Q: What does transition-state theory on rev-vdW-DF2//r²SCAN+rVV10 (no better than guessing on published processes) give for the initial uptake of (1,3-cyclohexadiene)(p-cymene)ruthenium with no inhibitor on bare Mo(110) vs. a-SiO₂ (4.1 OH/nm²) (precursor supplied at 10 Pa) (remark: this method missed its lab check on sticking probabilities; first steps on ideal surfaces, not a film's selectivity; one patch of a glass that a learned potential made; the limits are for a further step that takes 1 s or no time; the slab has a lower form; this approach missed its lab check on selectivity; uptake on Mo(110) may be too high; uptake on SiO2 may be too low)?
A: The lower bound on the base-10 logarithm of the uptake rate on Mo(110) relative to SiO₂ at 150 °C is 3.1, the lower bound on the base-10 logarithm of the uptake rate on Mo(110) relative to SiO₂ at 250 °C is 3.9, the lower bound on the base-10 logarithm of the uptake rate on Mo(110) relative to SiO₂ at 350 °C is 4.4, the upper bound for the uptake rate on Mo(110) relative to that on SiO₂, as log10, at 150 °C is 9.8, the upper bound for the uptake rate on Mo(110) relative to that on SiO₂, as log10, at 250 °C is 11.8 and the upper bound for the uptake rate on Mo(110) relative to that on SiO₂, as log10, at 350 °C is 12.4.